cubic barium metatitanate, +1.6% biaxial strain in the (001) plane, other dimensions held by DFT-PBE → nearest-neighbor distance averaged over all atoms 2.199 Å, shortest O nearest-neighbour distance 2.015 Å, longest O–X distance (X = first-shell neighbor) 2.047 Å
HfSi₃O₈ (C2/m, #12), on the lattice of GeSi3O8 by DFT (LDA) → nearest-neighbor distance averaged over all atoms 1.752 Å, average distance from the Hf site to its 6 nearest neighbors 1.968 Å
RuPtAg₂Al₈ (C2, #5), on the lattice of RuPtCu2Al8 by DFT-PBE → nearest-neighbor distance averaged over all atoms 2.565 Å, average distance from the Ag site to its 10 nearest neighbors 2.601 Å
zirconium(IV) silicate (I4₁/a, #88), on the lattice of ZrGeO4 by DFT-PBEsol → nearest-neighbor distance averaged over all atoms 1.770 Å, average distance from the Si site to its 4 nearest neighbors 1.685 Å
Y2ScInN4 (C2/m), +2.4% uniaxial strain along [001], other dimensions held by DFT-PBEsol → nearest-neighbor distance averaged over all atoms 2.339 Å, shortest In nearest-neighbour distance 2.363 Å, longest In–X distance (X = first-shell neighbor) 2.454 Å
Na₂SnWO₆ (R-3, #148), +1.5% biaxial strain in the (0001) plane, other dimensions held by DFT-PBEsol → nearest-neighbor distance averaged over all atoms 2.041 Å, shortest Na nearest-neighbour distance 2.430 Å, longest Na–X distance (X = first-shell neighbor) 2.430 Å
germanium dihydride (P4₃2₁2, #96), +2.25% shear strain between [100] and [001] by rev-vdW-DF2 → nearest-neighbor distance averaged over all atoms 1.668 Å, shortest H nearest-neighbour distance 1.667 Å, longest H–X distance (X = first-shell neighbor) 1.670 Å
ZrTi₃O₈ (P-4m2, #115), +3% uniaxial strain along [001], other dimensions held by DFT-PBE → nearest-neighbor distance averaged over all atoms 1.994 Å, shortest Zr nearest-neighbour distance 2.038 Å, longest Zr–X distance (X = first-shell neighbor) 2.244 Å